DFT results

Formula  Space group  Case  Functional  Calculated energy band gap [eV]  experiment
In₅As₂Sb₃ (010)  Cm, no. 8  6.7 Å thin film  HSE12  0.96  bulk InAs0.4Sb0.6 (alloy, F-43m): optical gap = 0.1 eV (298 K, approximate composition of gap minimum; may be raised by Moss-Burstein shift, optical absorption)
WMo₃Se₈  Imm2, no. 44  -  HISS+SOC  1.42  -
LaMg₃Ca₂ (110)  P4/mmm, no. 123  11.0 Å thin film  r²SCAN+SOC  0.00  -
Al₂MnV  F4̄3m, no. 216  -  hybrid DFT (HSE06)  0.50  -
Ga₂In₃As₂Sb₃  R3m, no. 160  -  DFT (PBEsol)  0.00  -
Ba₂Sb₂As₃P  P1, no. 1  -  LAK  0.00  -
InSbNb₂O₈  C2, no. 5  -  DFT (r2SCAN)  1.31  -
Sc₃As₂S (010)  Immm, no. 71  10.7 Å thin film  DFT (LDA)  0.00  -